DFT results

1. bridged organosilica glass (SiCOH) with 25% CH2 and 75% O bridges (simulated as Si32C16O48H32), reaction Si-C + HBr → Si-Br + H-C of one molecule with one Si-C bond, at the saddle point for cleavage of one 1.87 Å bond selected for a low-lying TS, attacked Si coordinated to 2 O and 2 C, departing C to 2 H and 2 Si at 108°, 108° and 120° relative to that bond: r²SCAN+rVV10 (remark: the glass is a bond-switching model) separation between the Si under attack and the departing C 2.57 angstrom, Si···Br separation of the attacked centre and the guest molecule's Br 3.32 angstrom, separation between the incoming molecule's Br and the transferred H 2.41 angstrom, d(C_leaving–H_transferred) 1.14 angstrom